First-principles data

(110) Li$_2$AuGa surface (space group F$\bar{4}$3m, no. 216), t$_{film}$ = 8.7 Å
functional: r2SCAN+SOC
density of electronic states g(E) within roughly 0.2 eV on either side of the Fermi level: 0.245 states/eV per atom

(100) TiMoN surface (space group I$\bar{4}$m2, no. 119), t$_{film}$ = 6.4 Å
functional: LDA
density of electronic states g(E) within roughly 0.2 eV on either side of the Fermi level: 0.887 states/eV per atom

Re2C (space group P63/mmc)
functional: PBEsol
density of electronic states g(E) within roughly 0.4 eV on either side of the Fermi level: 0.265 states/eV per atom

(110) LaPtGe surface (space group I4$_1$md, no. 109), t$_{film}$ = 7.6 Å
functional: PBEsol
E$_{vac}$ − E$_F$: 3.61 eV

BN (space group P$\bar{6}$m2, no. 187), nanosheet, N = 5 layers
functional: PBE
reciprocal of the direction-averaged inverse hole effective mass: 5.773 m_0

Ni$_3$Al$_5$ (space group P4/mmm, no. 123), Au$_\text{Ni}$ (site 2 of 3), dopant: Au, 16.7%
functional: PBEsol
cell parameter a: 3.895 Å
c-axis length: 7.018 Å
mean dopant-site bond length (CN = 12): 2.792 Å
ΔV$_{atom}$/V$_{atom}$: 4.600 %

Sn$_3$Ge$_3$H$_2$, nanosheet, H → Cl in the outermost H layer
functional: PBEsol
E$_{vac}$ − E$_F$: 5.86 eV

(110) InAl$_4$ surface (space group I4/mmm, no. 139), t$_{film}$ = 4.2 Å
functional: PBEsol
remark: doubtful
density of electronic states g(E) within roughly 0.2 eV on either side of the Fermi level: 0.553 states/eV per atom

Sn2PbSi5 (space group Cm)
functional: r²SCAN
density of electronic states g(E) within roughly 0.4 eV on either side of the Fermi level: 0.073 states/eV per atom

(001) AgAs$_2$ surface (space group Pnnm, no. 58), t$_{film}$ = 9.1 Å
functional: PBE
specific surface energy: 0.60 J m⁻²

Ba$_5$SrGaBiO$_2$ (space group Pmm2, no. 25)
functional: SevenNet-l3i5 (machine-learned potential)
G$_{Hill}$: 12.66 GPa
aggregate Young's modulus Y (VRH): 33.30 GPa
highest phonon frequency at q = 0 for the cell used in the calculation: 217.9 cm^-1
isotropic Poisson ratio (VRH): 0.315
polycrystalline longitudinal sound velocity: 2.943 km s⁻¹
speed of sound (shear waves, polycrystal): 1.529 km s⁻¹

(110) tetragonal SiS$_2$ surface, t$_{film}$ = 13.4 Å
functional: HSE06
theoretical minimum direct band gap: 3.561 eV

Mg$_6$SbAs$_3$ (space group Cm, no. 8), V$_\text{Mg}^{0}$ (site 1 of 6), 30 atoms per supercell
functional: HSE06
theoretical maximum bandgap in the neighbourhood of the Fermi energy: 1.201 eV
theoretical HOMO-LUMO energy gap ΔE$_{HL}$: 0.000 eV
largest atomic spin magnetic moment: 0.000 μB

(110) Fe$_2$CoPd surface (space group P4/mmm, no. 123), t$_{film}$ = 5.7 Å
functional: PBEsol
density of electronic states g(E) within roughly 0.2 eV on either side of the Fermi level: 0.717 states/eV per atom
DOS spin polarization near E$_F$: -57.81 %
largest atomic spin magnetic moment: 2.974 μB

(11$\bar{2}$0) O3-NaTiO$_2$ surface (space group R$\bar{3}$m, no. 166), t$_{film}$ = 4.5 Å
functional: PBE
mean nearest-neighbour (NN) spacing: 2.055 Å
film thickness t from the outermost nuclear positions: 3.410 Å
shortest interatomic contact: 1.912 Å

TiCoNi2Si2 (space group Pmc21)
functional: LDA
cell parameter a: 3.468 Å
b: 6.846 Å
c-axis length: 5.884 Å
theoretical density: 6.666 g/cm³
mean nearest-neighbour (NN) spacing: 2.267 Å
shortest interatomic contact: 2.149 Å